formula & symmetry & system & method & remark & result \\
\hline
CoNiPt2 & P-6m2 & - & DFT-r2SCAN & - & spin polarisation near the Fermi level -66.81 %; shear modulus (Hill average) 83.71 GPa; Young's modulus (Hill average) 223.9 GPa; elastic constant C11 362.8 GPa; elastic constant C12 181.6 GPa; elastic constant C13 155.1 GPa \\
MnCr$_{6}$Al$_{6}$ & Immm & in the MnCr$_{6}$Ga$_{6}$ lattice & SCAN & doubtful & spin polarisation near the Fermi level 2.75 % \\
MoReS$_{4}$ & P$\bar{6}$m2 & - & mBEEF & - & spin polarisation near the Fermi level 28.84 %; largest spin moment on one atom 0.542 μB \\
PtMn$_{7}$ & P$\bar{6}$m2 & in the PtNi$_{7}$ lattice & DFT-PBEsol & - & spin polarisation near the Fermi level 0.94 % \\
SrEuPd$_{4}$Sn$_{4}$ & P4mm & - & DFT-PBEsol & - & spin polarisation near the Fermi level 51.50 %; largest spin moment on one atom 6.525 μB \\
Cs2KVCl6 & Fm-3m & - & AM05 & - & spin polarisation near the Fermi level 100 %; largest spin moment on one atom 1.959 μB \\
Mn$_{5}$Fe$_{2}$Co$_{3}$ & P4/mmm & under biaxial strain of -2% in the (100) plane & DFT-PBEsol & - & spin polarisation near the Fermi level 74.87 %; largest spin moment on one atom 2.596 μB; energy relative to the unstrained cell 7.823 meV/atom; mean in-plane stress, positive in tension -5.571 GPa \\
Mn$_{2}$Fe$_{5}$Al & I4/mmm & - & DFT-PBEsol & doubtful & spin polarisation near the Fermi level 41.46 % \\
CoPt$_{7}$ & Fm$\bar{3}$m & biaxially strained by +2% in the (001) plane, cell otherwise fixed & DFT-HSE06 & - & spin polarisation near the Fermi level -20.92 %; largest spin moment on one atom 2.550 μB \\
Mn$_{4}$AuSn$_{5}$ & P4/mmm & - & DFT-PBEsol & - & spin polarisation near the Fermi level -29.73 %; largest spin moment on one atom 2.815 μB \\
Co$_{3}$Ni$_{3}$Sn$_{2}$ & R3m & - & BEEF-vdW & - & spin polarisation near the Fermi level -62.30 %; largest spin moment on one atom 1.624 μB \\
UCo$_{6}$Ge$_{6}$ & P6/mmm & +1.6% uniaxial strain parallel to [11$\bar{2}$0] & DFT-PBEsol & - & spin polarisation near the Fermi level 28.79 %; largest spin moment on one atom 1.556 μB; energy relative to the unstrained cell 2.619 meV/atom; uniaxial stress, positive in tension 3.842 GPa \\
Mn$_{3}$Pd$_{3}$Pt$_{2}$Ni$_{2}$ & P4mm & - & TM & - & spin polarisation near the Fermi level -10.62 %; largest spin moment on one atom 3.806 μB \\
Y$_{2}$TiAu$_{6}$ & P6/mmm & - & mBEEF & - & spin polarisation near the Fermi level 6.14 %; largest spin moment on one atom 1.230 μB \\
Cs$_{2}$NaTiCl$_{6}$ & Fm$\bar{3}$m & under 3 GPa pressure & DFT-PBEsol & - & spin polarisation near the Fermi level 100 %; largest spin moment on one atom 0.813 μB \\
ScCoF$_{6}$ & R$\bar{3}$ & - & DFT (LDA) & - & spin polarisation near the Fermi level -99.98 %; largest spin moment on one atom 3.059 μB \\
In$_{2}$CoAu$_{3}$Sn$_{3}$ & P3m1 & in the In$_{2}$AgAu$_{3}$Sn$_{3}$ lattice & DFT-HSE06 & doubtful & spin polarisation near the Fermi level -10.95 % \\
TiMoIrO$_{9}$ & P4mm & - & DFT-r2SCAN & doubtful & spin polarisation near the Fermi level 52.93 % \\
TiMoReSe$_{6}$ & P3m1 & - & rVV10 & doubtful & spin polarisation near the Fermi level 17.09 % \\
CuNi$_{2}$VS$_{4}$ & P$\bar{4}$2m & - & DFT-PBEsol & - & spin polarisation near the Fermi level -36.85 %; largest spin moment on one atom 0.490 μB \\
Pt$_{4}$CoAl$_{5}$ & P4/mmm & [001], [100] shear strain component = +4.5% & DFT (LDA) & doubtful: the run may have ended in a false, metastable or unconverged electronic or spin state & spin polarisation near the Fermi level -4.88 %; largest spin moment on one atom 0.357 μB \\
CoNiCl$_{6}$ & P$\bar{3}$1m & - & BEEF-vdW & - & spin polarisation near the Fermi level 61.64 %; largest spin moment on one atom 0.793 μB \\
EuPt$_{5}$ & P6/mmm & - & DFT-PBEsol & - & spin polarisation near the Fermi level 68.29 %; largest spin moment on one atom 6.388 μB \\
Hf$_{3}$FeIr$_{2}$ & P4/mmm & under biaxial strain of -1.2% in the (001) plane & DFT-r2SCAN & - & spin polarisation near the Fermi level 45.59 %; largest spin moment on one atom 1.641 μB; energy relative to the unstrained cell 4.897 meV/atom; mean in-plane stress, positive in tension -3.942 GPa \\